Simulation summary

## NbW2S3Se3, neutral W vacancy (site 2 of 2) in a sheet, 27-atom cell, from the pure elements
optB88-vdW results
remark: doubtful: it includes the strain energy of another functional's geometry
ΔEf: 4.45 eV

## AgTaO3 (#167), (11-20) face, film thickness 10.9 Å
DFT (r2SCAN) results
E_vac − E_CBM: 3.52 eV

## Zr3CN (#148), (0001) face, film thickness 21.1 Å
DFT (PBE) results
density of states N(E) averaged over approximately EF ± 0.2 eV: 0.688 states/eV per atom

## sphalerite ZnTe, (110) face, film thickness 10.9 Å
bond-order (force field) results
surface formation energy: 0.74 J m⁻²
lab value: surface energy 0.56 J/m² ((110) face, fracture energy, fracture experiments)